First-principles data

We ran PBEsol on cubic TiFeCo4 [F-43m, no. 216] (remark: doubtful) and found that its density of states within about 0.2 eV of the Fermi level is 1.072 states/eV per atom, its spin polarisation near the Fermi level is -57.56 % and its largest spin moment on one atom is 2.766 μB. We ran PBEsol on Mn5ZnGa4 [P4/mmm] (+0.8% biaxial strain in the (001) plane) and found that its density of states within about 0.2 eV of the Fermi level is 0.536 states/eV per atom, its spin polarisation near the Fermi level is -34.16 %, its largest spin moment on one atom is 2.572 μB, its energy relative to the unstrained cell is 0.964 meV/atom and its mean in-plane stress, positive in tension is 1.457 GPa. We ran LDA on tetragonal SnBr2 [P42/mnm, no. 136] and found that its volume is 34.8 Å³/atom. When tetragonal HgSnBi2 [P4/mmm, no. 123] is calculated with HSE06, the density of states within about 0.4 eV of the Fermi level is 0.441 states/eV per atom. We ran r²SCAN on tetragonal LaCu4Sn2 [I4/mcm, no. 140] and found that its bulk modulus is 99 GPa. We ran PBEsol on orthorhombic Hf4CoCu3 [Pmm2, no. 25] and found that its formation energy is -0.21 eV/atom. When orthorhombic K2HfHF5 [Amm2, no. 38] is calculated with HSE06+BSE, the binding energy of the lowest direct exciton is 1.884 eV, the energy of the lowest bright exciton is 4.816 eV, the onset of strong absorption (10 per μm) is 4.628 eV, the reflectance at 589 nm is 6.665 % and the refractive index at 589 nm is 1.696. We ran optB86b-vdW on rhombohedral Pb2ZnSnS4 [R-3m, no. 166] (remark: doubtful: it includes the strain energy of another functional's geometry) and found that its formation energy is -0.60 eV/atom. We ran CAM-B3LYP on CuAg3Mo2Te8 [F222] and found that its calculated band gap is 2.74 eV. We ran r²SCAN on Co3Ga2Al [I4/mmm] (I4/mmm order with 67% unlike pairs) and found that its density is 8.334 g/cm³, its mean distance to the nearest neighbour is 2.453 Å, its lattice constant a is 4.009 Å and its lattice constant c is 17.02 Å. We ran r²SCAN on orthorhombic PtCo2PdNi4 [Pmmm, no. 47] (ε_[100] = +0.5%, uniaxial) (remark: doubtful: the cells may be in different spin or electronic states, so their differences needn't come from the stated change) and found that its density of states within about 0.2 eV of the Fermi level is 1.038 states/eV per atom, its spin polarisation near the Fermi level is -75.06 % and its largest spin moment on one atom is 2.070 μB. We ran PBEsol+D3 on SiH4 [C2/c] (at 6 GPa) (remark: doubtful: it relaxed to a cell whose proportions differ from the given one's by over 8%) and found that its volume is 7.7 Å³/atom.